Compound, Case, Method, Remark, C_Q (e²qQ/h) of ¹¹⁵In [MHz]
amorphous In-Ga mixed oxide with a molar In-to-Ga ratio of 2:1, "In atom (bonded to 6 O at 2.09 to 2.31 Å), defect-free, melt-quenched sample 3", r2SCAN with semicore states, "such values missed their lab check, which had only other elements; a learned potential made the glass", -136